DFT results

Task: estimate the rev-vdW-DF2 result for an ordered monolayer of the carboxylic acid C13H23F3O2 (R-COOH → RCOO* + ½ H2, R = 12,12,12-trifluorododecyl) on Au(111) (clean surface) (3.92 molecules per nm², 2 per cell) (remark: without the herringbone reconstruction).
Answer: tail gauche bond count 0 per cell, mean count of surface attachment bonds 2 per molecule and average length of the bonds between the molecule's oxygen and surface gold 2.25 angstrom

Task: estimate the rev-vdW-DF2 result for an ordered monolayer of the silanetriol C11H24O3Si (O-H* + R-Si(OH)3 → O-Si(OH)2R* + H2O, R = undec-10-enyl) on 4H-SiC(0001), with one OH on each top Si atom (3.49 molecules per nm², 2 per cell) (remark: on the hexagonally stacked one of this polytype's two terraces; the silanes aren't cross-linked).
Answer: tail gauche bond count 0 per cell, mean count of surface attachment bonds 1 per molecule and average length of the bonds between the molecule's silicon and surface oxygen 1.68 angstrom

Q: What does rev-vdW-DF2 give for an ordered monolayer of the amine C12H27N (R-NH2 → RNH2*, R = dodecyl) on Ir(111) (clean surface) (3.93 molecules per nm², 1 per cell)?
A: The tail gauche bond count is 0 per cell, the mean count of surface attachment bonds is 1 per molecule and the length of the bond between the molecule's nitrogen atom and the surface iridium atom is 2.18 angstrom.

Q: What does rev-vdW-DF2 give for an ordered monolayer of the phosphonic acid C11H25O4P (R-PO(OH)2 → RPO3H* + ½ H2, R = 11-hydroxyundecyl) on bare Rh(111) (3.22 molecules per nm², 1 per cell)?
A: The tail gauche bond count is 0 per cell, the mean count of surface attachment bonds is 2 per molecule and the average length of the bonds between the molecule's oxygen and surface rhodium is 2.12 angstrom.

Task: estimate the rev-vdW-DF2 result for an ordered monolayer of the phosphonic acid C12H24F3O3P (R-PO(OH)2 → RPO3H* + ½ H2, R = 12,12,12-trifluorododecyl) on pristine NiAl(110) (2.89 molecules per nm², 1 per cell).
Answer: tail gauche bond count 0 per cell, mean count of surface attachment bonds 2 per molecule and average length of the bonds between the molecule's oxygen and surface aluminum 1.89 angstrom

Q: What does rev-vdW-DF2 give for an ordered monolayer of the amine C12H27N (R-NH2 → RNH2*, R = dodecyl) on bare AlN(10-10) (4.32 molecules per nm², 2 per cell) (remark: protons moved, so the layer isn't quite the equation's product)?
A: The tail gauche bond count is 0 per cell, the mean count of surface attachment bonds is 1 per molecule and the average length of the bonds between the molecule's nitrogen and surface aluminum is 1.85 angstrom.

Q: What does rev-vdW-DF2 give for an ordered monolayer of the silanetriol C18H40O3Si (O-H* + R-Si(OH)3 → O-Si(OH)2R* + H2O, R = octadecyl) on hydroxylated monoclinic HfO2(-111) with 2.3 terminal and 2.3 bridging OH per nm² (4.58 molecules per nm², 2 per cell) (remark: the silanes aren't cross-linked)?
A: The tail gauche bond count is 0 per cell, the mean count of surface attachment bonds is 2.5 per molecule, the average length of the bonds between the molecule's silicon and surface oxygen is 1.73 angstrom and the average length of the bonds between the molecule's oxygen and surface hafnium is 2.21 angstrom.

Q: What does rev-vdW-DF2 give for an ordered monolayer of the phosphonic acid C11H26NO3P (R-PO(OH)2 → RPO3H* + ½ H2, R = 11-aminoundecyl) on Ni(111) (clean surface) (4.81 molecules per nm², 1 per cell)?
A: The tail gauche bond count is 0 per cell, the mean count of surface attachment bonds is 2 per molecule and the average length of the bonds between the molecule's oxygen and surface nickel is 1.97 angstrom.

Task: estimate the rev-vdW-DF2 result for an ordered monolayer of the alcohol C12H26O (R-OH → RO* + ½ H2, R = dodecyl) on Ag(111) (clean surface) (4.63 molecules per nm², 1 per cell).
Answer: tail gauche bond count 0 per cell, mean count of surface attachment bonds 3 per molecule and average length of the bonds between the molecule's oxygen and surface silver 2.31 angstrom

Task: estimate the rev-vdW-DF2 result for an ordered monolayer of the amine C4H11N (R-NH2 → RNH2*, R = butyl) on bare β-Ga2O3(010) (4.37 molecules per nm², 3 per cell) (remark: includes a rearrangement of the surface).
Answer: tail gauche bond count 0 per cell, mean count of surface attachment bonds 1 per molecule and average length of the bonds between the molecule's nitrogen and surface gallium 2.03 angstrom